Crystal & Symmetry & Functional & Remark & Result \\
\hline
Ga3VO7 & R3m & r²SCAN & - & optical dielectric constant 3.88; lattice contribution to the static dielectric constant 6.05; refr. index 1.97; linear birefringence 0.002; reflectance in the transparent region below the gap 0.107; clamped-ion polarisability 15.3 Å³ per formula unit \\
MgSeF6 & P2_1/c & r²SCAN & - & optical dielectric constant 2.44; lattice contribution to the static dielectric constant 7.61; refr. index 1.56; linear birefringence 0.004; reflectance in the transparent region below the gap 0.048; clamped-ion polarisability 8.20 Å³ per formula unit \\
La3AlVS7 & P6_3 & HSE & - & optical dielectric constant 6.02; refr. index 2.45; linear birefringence 0.009; reflectance in the transparent region below the gap 0.177; clamped-ion polarisability 41.2 Å³ per formula unit \\
CaLa2ZrO6 & R-3 & HSE & - & optical dielectric constant 4.02; refr. index 2.00; linear birefringence 0.050; reflectance in the transparent region below the gap 0.112; clamped-ion polarisability 17.8 Å³ per formula unit \\
CaAgAlF6 & P-31c & r²SCAN & - & optical dielectric constant 2.17; refr. index 1.47; linear birefringence 0.030; reflectance in the transparent region below the gap 0.036; clamped-ion polarisability 8.34 Å³ per formula unit; ωLO,max 663 cm^-1 \\
AgCr(SO4)2 & C2/m & r2SCAN+U and HSE06 & - & optical dielectric constant 3.00; lattice contribution to the static dielectric constant 4.80; refr. index 1.73; linear birefringence 0.054; reflectance in the transparent region below the gap 0.072; clamped-ion polarisability 14.3 Å³ per formula unit \\
RbIn5S8 & C2/m & HSE & - & optical dielectric constant 5.94; refr. index 2.44; linear birefringence 0.104; reflectance in the transparent region below the gap 0.175; clamped-ion polarisability 50.2 Å³ per formula unit \\
Bi5O7I & C2/m & r2SCAN and r2SCAN+rVV10 & has imaginary modes & optical dielectric constant 5.82; refr. index 2.41; linear birefringence 0.164; reflectance in the transparent region below the gap 0.171; clamped-ion polarisability 35.8 Å³ per formula unit; ωLO,max 624 cm^-1 \\
Sr2MnN3 & P-1 & HSE & - & optical dielectric constant 5.96; refr. index 2.44; linear birefringence 0.396; reflectance in the transparent region below the gap 0.175; clamped-ion polarisability 13.8 Å³ per formula unit \\
La5AgTe8 & I-4 & HSE & - & optical dielectric constant 10.4; refr. index 3.23; linear birefringence 0.042; reflectance in the transparent region below the gap 0.278; clamped-ion polarisability 80.8 Å³ per formula unit \\
Ba2LaInSe4 & P2/m & HSE & - & optical dielectric constant 6.45; refr. index 2.54; linear birefringence 0.210; reflectance in the transparent region below the gap 0.189; clamped-ion polarisability 40.8 Å³ per formula unit \\
RbLi(BH4)2 & Cmc21 & r²SCAN & has imaginary modes & optical dielectric constant 2.44; refr. index 1.56; linear birefringence 0.021; reflectance in the transparent region below the gap 0.048; clamped-ion polarisability 9.68 Å³ per formula unit; ωLO,max 2467 cm^-1 \\